Simulation summary

| formula | symmetry | system | functional | remark | conduction band minimum below the vacuum level [eV] | observed |
|---|---|---|---|---|---|---|
| (110) chalcopyrite In0.5Ga0.5P surface | - | thickness t = 8.0 Å | PBE | - | 3.98 | - |
| (11-20) ordered Sn0.5Ge0.5Se0.5Te0.5 surface | R3m | thickness t = 10.6 Å | HSE06 | - | 4.09 | - |
| YTeF | P4/nmm | (100) surface, 12.2 Å film | PBEsol | - | 3.70 | - |
| (100) tetragonal zirconia surface | - | thickness t = 9.1 Å | PBEsol | - | 2.22 | ZrO2 (phase not stated): electron affinity 2.07 eV |
| W2Mo3S3Se7 | Cm | sheet, 2 layers | rVV10 | doubtful | 4.29 | - |
| MoSTe | P63mc | nanosheet, 1L | r2SCAN+rVV10 | doubtful | 3.32 | - |
| Ta2O5 (tantalum pentoxide) | Cmmm | (010) surface, thickness t = 13.0 Å | r²SCAN | - | 4.49 | Ta2O5 (phase not stated): electron affinity 3.3 eV |
| BiGaCS | R3m | nanosheet, 2L | HSE06@PBE | doubtful | 5.54 | - |